Computed values

ωB97M-V//ωB97X-D3(BJ) gives the gas-phase dissociative electron attachment e⁻ + ZnMe(NHMe) → ZnMe + NHMe⁻ (remark: not checked against measurements) a thermochemical threshold energy at 0 K of 2.86 eV. DFT-LDA gives t-phase (P42/nmc) HfO$_{2}$ with La and Al dopants on 3.12% and 3.12% of the cation sites and compensating vacancies on 1.56% of the O sublattice (fully relaxed Hf$_{30}$LaAlO$_{63}$ supercell, one special quasi-random structure) (remark: the same calculation in r2SCAN+rVV10 missed its lab check; the tetragonal cell is distorted, and is tetragonal only on average) an energy relative to the polar Pca21 phase of 2.0 meV per formula unit.